Relaxed structures from a DFT study of Si on In's site near the interface of amorphous HfO2 on amorphous In3GaZn2O8

They can include metastable forms and reference structures, such as a clean host or a free molecule. Learned potentials proposed many of the starting structures, and made any amorphous part.

A periodic cell (Ga20Hf80In59O320SiZn40, charge +1), relaxed in HSE06:
520
Lattice="11 11 0 -11 11 0 0 0 26.6804" pbc="T T T"
O -5.848 14.382 0.076
In 1.637 9.241 0.203
In 1.743 20.064 0.248
O 4.281 5.852 0.309
Si -1.18 12.299 0.431
O 4.14 16.67 0.351
O -6.061 11.052 0.574
O 4.885 11.081 0.579
O -0.859 16.07 0.602
O -7.451 8.258 0.744
O 3.41 8.316 0.706
Ga 0.776 4.037 0.779
Ga 0.492 14.859 0.81
In -1.422 1.82 0.941
O 0.65 18.29 0.924
O -0.539 5.371 0.962
O 0.354 7.766 1.062
O 0.341 13.024 1.133
Zn -6.101 12.844 1.212
Zn 4.896 12.925 1.154
O -4.028 5.257 1.43
Zn -4.115 7.295 1.389
Zn 6.906 7.482 1.441
O 7.413 9.603 1.432
O -3.553 9.815 1.387
O -3.999 16.439 1.391
O -2.196 7.362 1.536
O -2.045 18.341 1.553
In -1.419 9.393 1.721
In -1.461 20.406 1.794
O 0.652 20.95 1.829
O 0.547 2.494 1.886
O 0.701 10.12 1.934
Zn -3.644 11.683 1.89
In -9.199 11.799 1.936
O 1.87 5.015 1.991
In -6.057 9.536 1.975
In 4.741 9.528 1.96
O -1.582 11.61 1.958
Zn -5.273 15.15 2.018
In 3.609 6.531 2.103
Zn 7.149 11.419 2.144
In 3.76 17.559 2.127
In 1.737 11.925 2.19
In -2.181 16.241 2.34
In -2.153 5.275 2.388
Ga 0.663 6.436 2.363
O -4.514 13.345 2.391
O 1.321 15.516 2.369
O 9.196 11.397 2.484
O -7.578 13.062 2.494
O 3.405 13.165 2.486
O 6.341 13.279 2.532
Zn 5.888 15.13 2.509
Ga 0.761 17.325 2.458
O 5.324 7.646 2.746
O -1.871 3.2 2.773
O -5.561 7.618 2.79
O -7.961 10.299 2.925
O 3.063 10.409 3.017
O -1.715 14.333 3.003
O 2.055 7.306 3.241
Zn 3 3.788 3.286
O 4.583 5 3.336
O 2.149 18.19 3.276
O 5.764 10.707 3.488
O -5.269 10.754 3.524
Zn 2.994 14.743 3.523
O 4.501 16.021 3.459
O -0.597 6.109 3.652
In 1.486 9.178 3.702
O -0.55 17.016 3.672
In 1.502 20.119 3.717
O -0.883 9.269 3.835
Zn 4.233 11.839 3.832
Zn -6.891 11.748 3.878
Zn -3.294 13.547 3.896
O -0.76 20.073 3.895
In -0.016 3.246 3.984
Zn 7.714 13.392 3.961
O 0.681 12.538 4.089
In -0.019 14.77 4.148
O -3.183 5.641 4.238
O 0.642 1.187 4.272
O -3.114 16.678 4.274
In -0.992 11.328 4.373
In 9.892 11.077 4.546
In 5.741 6.538 4.611
In -5.225 6.61 4.727
In -1.811 7.499 4.666
In -1.845 18.418 4.7
O 1.802 3.941 4.765
O 7.205 8.124 4.833
O -2.929 11.748 4.787
O -3.761 8.137 4.915
O 7.973 11.667 4.956
O 1.88 14.876 5.095
In -4.359 10.025 5.242
In 6.564 9.955 5.307
O -7.571 12.316 5.526
O 3.484 12.404 5.462
O -1.201 3.667 5.612
O 3.805 6.878 5.634
O -9.186 9.206 5.749
O 1.796 9.173 5.714
O -3.915 14.129 5.673
O 7.055 14.095 5.681
O 3.841 17.932 5.709
Ga -2.913 4.652 5.83
O -1.179 14.865 5.806
Ga -2.939 15.712 5.913
In 2.571 5.241 6.203
In 1.543 12.507 6.168
O -6.259 9.74 6.306
O 4.657 9.748 6.268
In -9.5 12.108 6.257
O -4.706 5.497 6.382
O -0.229 11.234 6.385
In 2.649 16.332 6.397
O -4.725 16.526 6.351
O -1.122 8.022 6.533
Ga 3.327 8.438 6.489
O 10.634 11.008 6.535
Ga -7.632 8.504 6.551
O -1.154 18.931 6.573
Zn 0.286 9.309 6.908
Ga -6.747 11.423 6.93
Ga 4.19 11.436 6.888
In -3.341 12.471 6.881
Zn -5.506 14.602 6.873
Zn 5.514 14.6 6.929
In 7.592 12.419 6.963
Zn 0.297 20.142 7.003
O -3.531 10.423 7.121
O 7.375 10.357 7.199
O -2.163 5.351 7.39
O -5.417 12.588 7.365
O 5.53 12.573 7.397
O 3.806 4.247 7.483
O 1.007 5.517 7.473
In -0.436 3.98 7.644
O 3.852 15.26 7.605
O -2.303 16.362 7.569
O 1.01 16.624 7.556
In -0.438 15.089 7.77
O 0.827 2.243 7.912
Ga -1.841 7.084 7.901
O -8.284 11.274 7.906
O 2.674 11.393 7.877
O 0.857 13.382 7.95
Ga -1.898 18.096 7.992
O -1.938 2.307 8.058
O -1.923 13.331 8.067
Zn -4.608 6.062 8.194
O 2.84 8.13 8.241
Zn -4.616 17.048 8.183
O 2.853 19.126 8.279
In -0.629 11.664 8.512
In 10.291 11.576 8.574
O -3.456 7.588 8.702
O 7.488 7.602 8.77
O 0.467 9.826 8.802
O -4.691 15.075 8.813
O 6.358 15.089 8.83
Zn 1.47 6.753 8.95
O 0.471 20.761 8.876
In -3.95 9.705 9.025
In 6.999 9.697 9.104
Zn 1.477 17.782 9.068
O -0.595 7.041 9.261
O -0.627 18.047 9.328
Zn 5.405 12.312 9.409
Zn -5.567 12.37 9.389
Zn -8.884 12.943 9.356
Zn 2.167 12.962 9.353
In 4.281 4.478 9.53
In -8.384 9.804 9.534
In 2.616 9.827 9.481
O -5.968 10.427 9.525
O 4.955 10.391 9.585
In 4.354 15.479 9.641
In -2.967 3.347 9.744
O 9.028 10.044 9.739
O -1.952 10.068 9.685
O 7.278 12.215 9.708
O -3.711 12.267 9.725
O -0.972 4.244 9.767
O 5.258 6.415 9.833
In -2.995 14.365 9.753
O -0.979 15.26 9.834
O -5.697 6.43 9.857
O -7.029 13.463 9.878
O 4.011 13.468 9.925
O 2.642 5.675 10.233
Ga -0.5 8.835 10.215
O 2.688 16.691 10.293
Ga -0.516 19.818 10.286
O -0.59 1.203 10.522
O -0.557 12.224 10.492
O 1.312 8.086 10.659
O -8.697 11.46 10.744
O 2.325 11.462 10.728
O 1.306 19.052 10.739
Ga -1.198 5.92 10.753
Ga -1.225 16.929 10.818
In -3.967 7.092 10.987
In 6.984 7.076 10.993
In 3.768 7.198 11.11
O -4.348 9.103 11.108
O 1.638 2.97 11.18
O -2.984 5.288 11.162
In -7.181 7.204 11.164
O 6.616 9.097 11.166
In -2.454 11.58 11.214
O 1.665 13.985 11.203
O -3.012 16.283 11.173
O -1.831 7.683 11.304
In 8.508 11.581 11.255
O -1.867 18.681 11.364
O -7.409 9.173 11.511
Ga -5.821 10.157 11.487
In -0.398 3.039 11.573
O 3.538 9.149 11.576
Ga 5.127 10.134 11.561
In -0.38 14.038 11.588
O -2.495 2.709 11.752
Zn -10.253 11.392 11.85
Zn 0.763 11.395 11.82
O -2.475 13.709 11.763
In -7.447 12.924 11.921
In 3.571 12.925 11.94
O 4.031 4.07 12.102
In 2.024 4.795 12.09
O -0.133 5.237 12.147
O -0.199 9.708 12.061
O 4.071 15.094 12.108
In 2.048 15.8 12.129
O -0.208 20.698 12.109
O -5.584 11.89 12.212
O 5.423 11.88 12.24
O -0.116 16.257 12.181
O 5.393 6.764 12.545
O -5.563 6.772 12.573
In 1.339 8.347 12.75
In 1.312 19.332 12.811
Zn -2.948 4.23 12.888
Zn -2.968 15.206 12.897
O -2.942 10.706 12.988
O 8.066 10.718 13.041
O 2.581 6.601 13.149
In -1.865 8.81 13.069
O -0.151 12.523 13.146
In -1.889 19.812 13.116
O -0.178 1.525 13.159
O 2.625 17.625 13.191
Ga 4.957 5.109 13.261
Ga 5.016 16.109 13.279
O -8.38 12.011 13.576
O 2.633 12.019 13.575
O -5.794 9.867 13.677
O 5.202 9.858 13.692
O -0.288 7.507 13.832
O -4.619 15.115 13.796
O 6.407 15.073 13.803
O 1.229 3.948 13.944
O -0.305 18.504 13.879
Zn 5.858 8.047 13.992
Zn -5.112 8.076 14.028
O 1.244 14.95 13.966
O -3.252 7.766 14.099
O 7.721 7.77 14.136
Hf -4.634 11.416 14.184
Hf 6.373 11.399 14.236
Zn 3.371 10.373 14.348
O -1.8 4.615 14.4
Hf -0.026 5.602 14.358
Zn -7.612 10.38 14.359
O -1.806 15.603 14.403
Hf -0.03 16.587 14.369
O 2.236 8.774 14.643
Hf 1.188 2.056 14.674
O -8.77 8.783 14.687
Zn -1.193 11.73 14.671
Zn 9.787 11.752 14.71
Hf 1.203 13.034 14.687
O 4.31 5.311 15
O 4.345 16.304 15.012
O -5.788 12.932 15.077
O 5.217 12.909 15.112
Hf 3.126 7.017 15.347
O -2.908 11.433 15.349
Hf 3.168 17.991 15.329
O -10.486 10.984 15.415
O 0.514 10.969 15.387
O 8.096 11.401 15.425
Zn -2.711 6.726 15.565
O -0.559 13.438 15.649
Zn -2.723 17.725 15.589
O -0.566 2.452 15.66
O -6.111 8.012 15.709
O 4.898 7.972 15.696
O 1.482 5.92 15.811
Hf -5.187 14.915 15.76
Hf 5.842 14.862 15.776
O 1.492 16.954 15.817
O -0.992 5.957 16.249
O -5.117 10.779 16.201
O 5.871 10.752 16.207
O -8.531 13.353 16.231
O 2.47 13.38 16.241
O -0.998 16.947 16.246
O -7.834 10.683 16.349
O 3.123 10.713 16.31
O -3.515 13.805 16.342
Hf -1.752 3.887 16.422
O -3.999 5.407 16.376
O 7.5 13.775 16.394
Hf -1.752 14.855 16.407
O -4.061 16.455 16.398
Hf -9.63 9.743 16.662
Hf 1.361 9.753 16.694
Hf -6.641 12.235 16.823
Hf 4.352 12.193 16.866
O -3.387 7.923 17.07
O 7.659 7.927 17.101
Hf 5.828 8.919 17.222
O 2.488 7.828 17.262
O -0.19 8.279 17.335
Hf -5.179 8.969 17.282
Hf -3.201 11.908 17.265
O -6.34 14.397 17.344
O 2.523 18.82 17.304
Hf 7.81 11.89 17.351
O 4.687 14.38 17.359
O -0.187 19.274 17.386
O 0.136 4.1 17.589
Hf 0.659 6.409 17.638
O -1.515 10.681 17.643
O 0.147 15.111 17.576
Hf 0.605 17.379 17.628
O 9.526 10.661 17.688
Hf 2.003 3.284 17.914
Hf 2.014 14.295 17.922
O -2.359 4.625 18.225
O -1.774 13.068 18.24
O -2.35 15.655 18.185
O -1.759 2.03 18.308
Hf -3.919 5.999 18.344
Hf -1.941 8.797 18.292
O -5.04 12.295 18.297
O 5.943 12.255 18.345
O -5.711 7.327 18.401
Hf -3.905 17.005 18.369
Hf -1.938 19.803 18.377
O 5.328 7.371 18.46
O 4.519 9.876 18.542
O 7.247 10.027 18.55
O -3.752 10.05 18.503
O -9.617 10.598 18.509
O 1.268 10.691 18.489
O 2.193 5.152 18.699
O -7.618 12.865 18.696
O 3.353 12.876 18.695
O 2.18 16.185 18.707
O -6.407 9.8 18.759
O 0.889 2.099 19.091
O 0.871 13.133 19.131
Hf -7.495 8.054 19.195
Hf -0.452 0.52 19.257
Hf -0.573 11.545 19.276
Hf -0.936 3.632 19.43
Hf 3.638 8.139 19.419
Hf -5.792 13.983 19.438
Hf -0.943 14.666 19.413
O -4.96 15.745 19.364
O 6.012 15.784 19.374
O -0.306 5.847 19.501
O -2.645 7.169 19.475
Hf 5.235 13.98 19.456
O -0.32 16.856 19.503
O -2.634 18.168 19.514
O 1.525 7.691 19.744
O 1.459 18.712 19.755
O -0.891 9.404 19.89
O -0.952 20.481 20.037
Hf 5.882 10.714 20.052
Hf -4.767 10.989 20.138
Hf -8.356 11.557 20.097
Hf 2.443 11.686 20.113
O -4.201 13.259 20.495
O 6.794 13.378 20.544
Hf 1.543 5.748 20.618
Hf 1.516 16.763 20.626
O 3.654 17.618 20.62
O -1.098 1.855 20.749
O -2.269 4.435 20.742
O 3.639 6.528 20.654
O -1.176 12.999 20.696
O -2.334 15.479 20.674
O -8.026 9.574 20.776
O 2.676 9.719 20.752
O -6.433 12.027 20.781
O 4.469 12.022 20.752
O 5.03 9.047 20.935
O 0.527 3.946 21.006
O -3.025 10.836 21.033
O -10.21 11.109 21.003
O 0.576 11.173 21.032
Hf -1.707 6.303 21.123
O 4.248 14.674 21.135
O 0.45 15.016 21.06
Hf -1.682 17.296 21.141
Hf 0.67 9.037 21.16
O -6.667 14.676 21.175
Hf 0.777 20.04 21.231
O 7.303 10.605 21.414
O -5.159 9.561 21.651
O -8.637 12.895 21.685
O 2.233 12.924 21.757
O 0.107 6.918 21.871
Hf -3.512 14.441 21.938
O 0.119 17.974 21.886
Hf 7.464 14.453 22.009
Hf 0.407 2.119 22.063
O -3.013 7.538 22.071
Hf 0.245 13.162 22.134
O -2.925 18.576 22.091
Hf 4.367 16.492 22.186
Hf 4.387 5.49 22.253
O -4.628 5.146 22.42
O -4.592 16.163 22.378
O 2.261 5.574 22.522
Hf -3.103 9.502 22.474
O 2.264 16.632 22.503
Hf 3.841 9.17 22.613
Hf -6.955 9.171 22.657
O -0.953 9.287 22.662
Hf 8.246 9.493 22.65
Hf -6.853 13.154 22.697
Hf 4.087 13.173 22.668
O 1.915 8.538 22.828
O 2.019 19.559 22.844
O -0.736 20.396 22.811
O -2.146 16.294 23.039
O -2.168 5.31 23.052
O -6.203 7.303 23.249
O 4.741 7.389 23.249
O -6.908 11.086 23.22
O 4.095 11.088 23.164
O -4.789 13.253 23.179
O -2.091 13.58 23.197
O -2.192 2.585 23.321
O 6.134 13.325 23.283
O 4 15.07 23.634
O 0.645 0.657 23.738
O -6.92 15.032 23.679
O 0.367 3.208 23.808
Hf -3.769 6.525 23.787
Hf 1.316 6.802 23.793
O 0.474 11.627 23.768
Hf -3.741 17.546 23.756
Hf 1.342 17.869 23.786
O 0.386 14.225 23.88
O -2.515 10.792 24.132
O -3.874 8.564 24.245
O 7.295 8.607 24.23
O 8.608 10.868 24.274
Hf -0.603 10.054 24.47
Hf -1.369 4.188 24.569
Hf -3.421 12.686 24.59
Hf -1.337 15.2 24.576
Hf 7.479 12.657 24.677
O -7.776 12.887 24.684
O 3.136 12.925 24.652
Hf -0.462 21.241 24.7
O -7.146 9.168 24.844
O 3.715 9.223 24.835
O -0.104 16.908 24.821
O -0.07 5.832 24.904
O 5.716 5.845 24.973
O 2.792 6.276 25.019
O 6.099 11.131 24.975
O 2.796 17.287 25.016
O -5.236 5.808 25.079
O -4.871 11.271 25.067
O 0.524 8.413 25.171
O -3.2 14.579 25.243
O 0.603 19.488 25.235
Hf 1.126 1.924 25.27
Hf -6.926 11.124 25.325
Hf 4.068 11.145 25.287
O -2.575 6.135 25.442
Hf 1.083 12.768 25.358
O -2.607 17.228 25.427
O -3.039 3.438 25.537
Hf 3.795 4.369 25.637
Hf -6.514 7.321 25.593
Hf 4.454 7.421 25.569
Hf 3.606 15.253 25.58
Hf -3.729 9.78 25.956
Hf 7.319 9.824 26.01
O -0.884 13.606 25.988
O -1.785 9.018 26.077
O -0.208 0.599 26.191
O -0.46 3.134 26.215
O -0.301 11.217 26.2
O -1.668 20.099 26.209
O 2.095 3.549 26.274
Zn -4.387 4.556 26.33
Hf -0.997 7.052 26.317
O 1.831 14.595 26.256
Zn -4.18 15.842 26.258
Hf -0.969 18.046 26.333
O 2.254 11.224 26.374
O 5.083 14.18 26.413
O 6.018 8.315 26.516
O -8.694 11.182 26.506
O -2.778 12.016 26.537
O -4.967 8.275 26.615
O 7.888 11.91 26.673
